Calculated properties

CuIn4 (space group P4/mmm) was studied in r2SCAN, where its abs. cross section per particle volume (small sphere in water, 400–700 nm) equals 6.5 μm²/μm³ and its abs. cross section per particle volume (small sphere in water, 700–1350 nm) equals 2.1 μm²/μm³.
Ru2SiZn (space group No. 225) was studied in r2SCAN, where its abs. cross section per particle volume (small sphere in water, 400–700 nm) equals 21 μm²/μm³ and its abs. cross section per particle volume (small sphere in water, 700–1350 nm) equals 4.0 μm²/μm³.
Within r2SCAN, ScHfAu2Ga2 (space group P-6m2) is found to have an abs. cross section per particle volume (small sphere in water, 400–700 nm) of 14 μm²/μm³ and an abs. cross section per particle volume (small sphere in water, 700–1350 nm) of 5.3 μm²/μm³.
Within r2SCAN, AlAu4In3Sr2 (space group No. 115) is found to have an abs. cross section per particle volume (small sphere in water, 400–700 nm) of 26 μm²/μm³ and an abs. cross section per particle volume (small sphere in water, 700–1350 nm) of 4.9 μm²/μm³.